{"compound": "amorphous Ta2O5 between TiN(001) electrodes with 5.2 more O per nm²", "system": "model's 39 N atoms bonded to six Ti in the electrode in a stack", "method": "PBEsol on r2SCAN geometries", "remark": "atoms' shifts narrowly missed their lab check; one small model of the interface", "average initial-state shift of the nitrogen 1s binding energy with respect to its mean value inside the electrode [eV]": -0.14, "minimum initial-state ΔEB(N 1s) relative to the mean EB inside the electrode [eV]": -0.42, "maximum initial-state contribution to the N 1s binding-energy shift, measured from the mean line inside the electrode [eV]": 0.09}
{"compound": "HfO2/SiO2 (both amorphous) between (001)-oriented TiN electrodes with O added at an areal density of 1.7 nm⁻²", "system": "model's 39 N atoms bonded to six Ti in the electrode in a stack", "method": "PBEsol on r2SCAN geometries", "remark": "atoms' shifts narrowly missed their lab check; one small model of the interface", "average initial-state shift of the nitrogen 1s binding energy with respect to its mean value inside the electrode [eV]": 0.04, "minimum initial-state ΔEB(N 1s) relative to the mean EB inside the electrode [eV]": -0.16, "maximum initial-state contribution to the N 1s binding-energy shift, measured from the mean line inside the electrode [eV]": 0.18}